Simulation summary

crystal & symmetry & theory & result \\
\hline
CsIn2TiCl6 & C2/m & r²SCAN+U+rVV10 & electron effective mass m* 23.00 mₑ \\
ScCoGa & C2/m & r2SCAN & mean Sc Bader volume 11.2 Å3; mean Co Bader volume 17.5 Å3; mean Ga Bader volume 18.8 Å3 \\
SrZnMnF6 & P312 & r²SCAN+U shifted to the HSE06 gap & refractive index perpendicular to the c axis at 589 nm 1.47; n (E ∥ c, λ = 589 nm) 1.46 \\
FeRh3Pt12 & P4/mmm & r2SCAN & average partial charge on iron by Bader partitioning 1.05 e; average partial charge on rhodium by Bader partitioning 0.27 e; average partial charge on platinum by Bader partitioning -0.15 e \\